[hybrid DFT (HSE06)] GaRbSi7P2 [P2_1/c, #14]: E_form = -0.19 eV per atom
[HSEsol] Cd4Mg2YLiTe8 [P-3m1, #164]: E_form = -0.88 eV per atom
[DFT (r2SCAN)] Ga7Fe16Hf6 [I4/mmm, #139]: E_form = -0.19 eV per atom
[HSEsol] Be2MgS3 [Cmc2_1, #36]: E_form = -1.31 eV per atom
[DFT (r2SCAN)] aluminum sulfide (Al2S3) [R-3c, #167]: E_form = -1.21 eV per atom [expt.: Al2S3 (P61): formation enthalpy = -172.9 kcal/mol (298 K, combustion microbomb calorimetry)]
[r2SCAN+rVV10] Sn2Ir3Sb [Cmcm, #63]: E_form = -0.27 eV per atom
[DFT (r2SCAN)] Zr6BeI12 [R-3, #148]: E_form = -1.05 eV per atom
[DFT (PBEsol)] InNb2Sc2C3 [P6_3/mmc, #194]: E_form = -0.70 eV per atom
[DFT (r2SCAN)] NiNa6Si2 [P-3m1, #164]: E_form = -0.11 eV per atom
[r2SCANh] Ba5Ta4O15 [P-3m1]: E_form = -3.33 eV per atom
[DFT (r2SCAN)] Al3LiSi6 [Pmma, #51]: E_form = -0.02 eV per atom
[DFT (r2SCAN)] Cs2TiSnW2O16As2 [P1, #1]: E_form = -2.11 eV per atom
[r2SCAN+D4] Si2Te3 [R-3m]: E_form = 0.07 eV per atom [expt.: Si2Te3 (P-31c): formation enthalpy = -18.6 kcal/mol (298 K)]
[DFT (r2SCAN)] OsGaAl [Fdd2]: E_form = -0.43 eV per atom
[DFT (r2SCAN)] CuNi2Ba2 [P-3m1, #164]: E_form = -0.02 eV per atom
[DFT (r2SCAN)] ZrBa4As4 [P2_1/c, #14]: E_form = -1.36 eV per atom